formula, case, theory, ²⁷Al quadrupolar coupling constant [MHz], spin density integrated over the atom's Voronoi cell [electrons]
2H-aluminum nitride, "H(i)-N(i), charge +1, spin 1/2, about C1 symmetry, nucleus: Al with 4 N at 1.84 to 1.93 Å, 2.73 Å from the atom with the most spin", DD-PBE0 on HSE06 geometries, 15.0, 0.020